crystal  case  functional  remark  result
RuOF4* → RuF4* + O* on Ru(0001) precovered with 23.6 B/nm²  periodic surface cell of 1.02 square nanometres  rev-vdW-DF2  this method missed its lab check on clean surfaces' barriers; the layer has a lower arrangement that the search missed; the surface itself rearranges; the layer rearranges into a higher form than its reference, and a lower one may exist; the search may have missed a lower arrangement of the layer; further bonds break past the saddle  Ea,app (from the gas-phase reactant) -4.49 eV
N(CH3)2 ligand loss, Mo((CH3)3CN)2(N(CH3)2)2(ads) → Mo((CH3)3CN)2(N(CH3)2)(ads) + N(CH3)2(ads), on Mo(321) with 5.4 Al atoms/nm² preadsorbed  periodic surface cell of 1.67 square nanometres  RPBE//rev-vdW-DF2  the top lies below the separated reactants or products  Ea,app (from the gas-phase reactant) 0.94 eV; ΔETS relative to the clean surface (gas-phase reference for both) 1.12 eV